Simulation summary

r2SCAN + spin-orbit coupling predicts that electron transport in Mg2AsPO7 in Cm has a Seebeck coefficient S at T = 300 K and doping concentration 1e+18 cm⁻³ of -407 uV/K, a Seebeck coefficient S at T = 300 K and doping concentration 1e+19 cm⁻³ of -216 uV/K and a Seebeck coefficient S at T = 300 K and doping concentration 1e+20 cm⁻³ of -70 uV/K. r2SCAN+rVV10 and r2SCAN predicts that ordered AuSe0.5S0.5 in Cm has a longitudinal e_max of 0.28 C m⁻², a max. longitudinal piezo coefficient d of 12.7 pC/N, a largest shear component of the piezoelectric strain tensor of 27.4 pC/N, a hydrostatic charge coefficient d_h (absolute value) of 8.4 pC/N, a piezoelectric voltage constant g_33 maximized over crystal orientation of 121 mV m/N and a largest squared electromechanical coupling coefficient for thickness vibration of 2.2 %. DFT (r2SCAN) predicts that cubic Zr2C in Fd-3m (remark: without LO-TO splitting) has a highest Γ-point phonon frequency of 609 cm-1. r2SCAN+rVV10 predicts that CsSm2Ag3Te5 in Cmcm has a √⟨u²⟩ per Cartesian component for Cs at 298 K of 0.139 Å, a √⟨u²⟩ per Cartesian component for Ag at 298 K of 0.149 Å, a √⟨u²⟩ per Cartesian component for Sm at 298 K of 0.110 Å and a √⟨u²⟩ per Cartesian component for Te at 298 K of 0.110 Å.